Within rev-vdW-DF2//r2SCAN+rVV10, the etch step *Ir + *OH + HF(g) → *Ir-F + H2O(g) (HF turning OH into H2O; once the site has reacted with 1 HF) on bare IrO2(110) surface (surface unit cell of 1.20 nm²) (remark: not checked against measurements; other bonds change too) is found to have a reaction energy from the separated reactants to the adsorbed products, before desorption of -0.98 eV.
Within DFT-PBEsol, the band of the Ge-H stretch of GeH bonded to Ge and two Si (one mode per cell) at the reacting site before the step Si-H* + Hf(NEtMe)4 → Si-Hf(NEtMe)3* + HNEtMe on H-terminated Si0.5Ge0.5(100)-(2×1) (one H per dimer atom) (1.2 nm² supercell) (remark: not checked against measurements; one random arrangement of the alloy) is found to have an I_IR per cell (E ⊥ surface) of 14 km/mol.
CdTe [No. 216] (fully relaxed (111)[-1-12] shear deformation) was studied in DFT-r2SCAN (remark: past the first instability in r2SCAN), where its energy increase ΔE relative to the unsheared crystal at 28% shear strain equals 112.3 meV per atom, its energy increase ΔE relative to the unsheared crystal at 31.5% shear strain equals 143.3 meV per atom, its energy increase ΔE relative to the unsheared crystal at 35% shear strain equals 176.4 meV per atom, its energy increase ΔE relative to the unsheared crystal at 38.5% shear strain equals 210.9 meV per atom, its energy increase ΔE relative to the unsheared crystal at 40.2% shear strain equals 228.1 meV per atom and its energy increase ΔE relative to the unsheared crystal at 42% shear strain equals 243.9 meV per atom.
Within rev-vdW-DF2, MoO2(acac)2 adsorbed on Mo(110) precovered with 4.6 O per nm² (1.75 nm² cell, acac: acetylacetonate) is found to have a net atoms-in-molecules (AIM) charge of the adsorbate of -2.36 e, a work function shift upon adsorption of -0.82 eV and a largest harmonic frequency of the adsorbed species of 3118 cm-1.
Within DFT-HSE06, interstitial Cr in Aurivillius-phase SrBi2Ta2O9 [Cmc21] (remark: a lower state may be missing; less sure for a partly filled d or f shell; an unsure finite-size correction; the host's gap is unsure; this method missed its lab check) is found to have a (6+/5+) transition level above the valence band of 0.62 eV and a (6+/5+) transition level below the conduction band of 3.14 eV.
Within RPBE on rescaled PBEsol geometries, (0001) cleavage through a layer of interstitial B in Co [No. 194] (4.78 B atoms/nm² (1 per 4 primitive surface cells), charge-neutral supercell, cleaved between atomic layers 1.98 Å apart) (remark: not checked against measurements) is found to have a change in the work of rigid separation from the pure host value, per boron atom of 0.36 eV, an ideal cleavage strength (rigid separation, estimated at the opening where the PBEsol stress peaks) of 30.9 GPa and an estimated change in peak cohesive stress (σ_max − σ_max,pure)/σ_max,pure at the PBEsol peak-traction opening of 6.8 %.
A Ga atom (neighbours O at 1.86, 1.88, 1.89, 1.94 and 2.14 Å; nearest metal Zn at 2.94 Å; 4.63 Å from the defect) at an O vacancy holding one H (charge 0; as H on metal; the missing O was bonded to 3 Ga; nearest metals Ga at 1.7 Å, Ga at 1.9 Å, Ga at 2.3 Å, Zn at 3.4 Å and Zn at 3.7 Å) in amorphous Ga-Zn oxide (Ga:Zn = 1:2) was studied in HSE06 on r2SCAN geometries (remark: not checked against measurements; a learned potential made the glass; it may ionize in a larger cell; this method's Ga and In couplings were 30 to 70% too small in two measured radicals; the isotropic part lacks core polarization; this form is never the stable one in HSE06), where its isotropic hyperfine parameter for ⁶⁹Ga equals 144 MHz, its principal value of A(⁶⁹Ga) with the smallest magnitude equals 140 MHz, its gallium-69 principal hyperfine parameter A of intermediate magnitude equals 140 MHz and its largest-magnitude principal value of the ⁶⁹Ga hyperfine tensor equals 152 MHz.
Zn5 cluster on Ir(111) (most stable structure located, not reacted with the substrate) was studied in RPBE (remark: the same calculation in r2SCAN+rVV10 missed its lab check; a larger cell may hold a lower, longer shape), where its binding energy of one atom to the rest of the adsorbed cluster, relative to an isolated adatom (positive if bound) equals 0.18 eV.